Simulation summary

optB88-vdW//rev-vdW-DF2 run on elementary step CH3OH* ⟶ CH2OH* + H* on a Ru(10-15) surface precovered with 2,4-dimethylpentadienyl (C7H11) at 1.2 nm⁻², 1.69 nm² cell, dmpd: 2,4-dimethylpentadienyl (remark: the same calculation in rev-vdW-DF2 missed its lab check on clean surfaces' barriers; the clean surface's cell may differ in width) finished: transition-state energy relative to that on the clean surface, both referenced to the gas phase = 0.10 eV
optB88-vdW//rev-vdW-DF2 run on reaction HCOOH* + F* → HCOO* + HF* on Rh(111) precovered with 9.9 F per nm², in-plane cell area 1.01 nm² (remark: the same calculation in rev-vdW-DF2 missed its lab check on clean surfaces' barriers; only an estimate, as no saddle converged; the clean surface's value is doubtful; it binds differently on the clean surface) finished: transition-state energy relative to that on the clean surface, both referenced to the gas phase = 0.80 eV
RPBE//rev-vdW-DF2 run on H2* → 2 H* on Al-terminated Al3Ta(110) at 2.9 I nm⁻² precoverage, in-plane cell area 1.4 nm² (remark: the saddle is mainly another motion than the bond's breaking; it binds differently on the clean surface) finished: transition-state energy relative to that on the clean surface, both referenced to the gas phase = -0.24 eV
rev-vdW-DF2 run on reaction Ni(CH2CHCH2)(Cp)* → Ni(Cp)* + CH2CHCH2* on Ni/Si-terminated NiSi(111) precovered with 5.2 Cl per nm², in-plane cell area 1.16 nm² (remark: this method missed its lab check on clean surfaces' barriers; the layer rearranges into a higher form than its reference, and a lower one may exist; the search may have missed a lower arrangement of the layer; it binds differently on the clean surface) finished: transition-state energy relative to that on the clean surface, both referenced to the gas phase = 1.67 eV
optB88-vdW//rev-vdW-DF2 run on formation of (CH3)3CNH* and H* from (CH3)3CNH2* on the Mo(110) slab with Cp preadsorbed at a surface density of 2.3 nm⁻², in-plane cell area 1.75 nm² (remark: the same calculation in rev-vdW-DF2 missed its lab check on clean surfaces' barriers; the clean surface's cell may differ in width) finished: transition-state energy relative to that on the clean surface, both referenced to the gas phase = 0.27 eV
optB88-vdW//rev-vdW-DF2 run on reaction Ni(acac)2* → Ni(acac)* + acac* on Al/Ni-terminated NiAl(110) precovered with 11.0 H per nm², 1.64 nm² cell, acac: acetylacetonate (remark: the same calculation in rev-vdW-DF2 missed its lab check on clean surfaces' barriers; the saddle has no imaginary mode on a rigid slab; DFT didn't follow the whole path; the saddle is mainly another motion than the bond's breaking; the clean surface's value is doubtful; it binds differently on the clean surface) finished: transition-state energy relative to that on the clean surface, both referenced to the gas phase = 0.12 eV
r2SCAN+rVV10//rev-vdW-DF2 run on the reaction HBr* → Br* + H* on Si-terminated Mo3Si(110) precovered with 7.4 Br per nm², 1.35 nm² cell (remark: the same calculation in rev-vdW-DF2 missed its lab check on clean surfaces' barriers; the layer rearranges into a higher form than its reference, and a lower one may exist; it binds differently on the clean surface) finished: transition-state energy relative to that on the clean surface, both referenced to the gas phase = 1.10 eV
optB88-vdW//rev-vdW-DF2 run on reaction CoCp(CO)2* → Co(CO)2* + (Cp)* on Si-terminated CoSi2(111) precovered with 5.4 CH3 per nm², in-plane cell area 1.49 nm² (remark: the same calculation in rev-vdW-DF2 missed its lab check on clean surfaces' barriers; the surface itself rearranges; DFT didn't follow the whole path; the clean surface's value is doubtful) finished: transition-state energy relative to that on the clean surface, both referenced to the gas phase = -0.53 eV